DFT-HSE06 gives rubidium potassium sodium bromide (RbK2NaBr4) in P2/m ((001) biaxial strain, ε = +1.5%) a theoretical minimum direct energy gap of 5.248 eV.
LC-ωPBE gives Ga2BP3 in Cmc2_1 a theoretical minimum direct energy gap of 6.820 eV.
r2SCAN+D4 predicts that CaH2CdO2Cl2 in P3m1 has a theoretical minimum direct energy gap of 4.033 eV.
DFT-PBEsol gives RbBrF2 in P6_3/mmc a theoretical minimum direct energy gap of 2.795 eV.